At the PET-OMAD-S (machine-learned potential) level, CoWP in Pnma shows a volume of 12 Å^3/atom.